Compound & Symmetry & Method & Result \\
\hline
Cu$_2$LiP & P-3m1, #164 & HSE & theoretical band gap 0.0 eV \\
2H epsilon-GaSe & - & derived from perturbation theory for the dielectric response (r2SCAN) & Δn (in-plane) 0.000 \\
Sc$_3$LiC$_4$ & Immm, #71 & r²SCAN & E$_f$ -0.5 eV atom⁻¹ \\
CdLi$_2$GeO$_4$ & Pmn2$_1$, #31 & r²SCAN & E$_f$ -1.9 eV atom⁻¹ \\